compound, symmetry, functional, magnetization M [μB/atom]
Co8ZrYB2, #65, DFT (r2SCAN), 0.00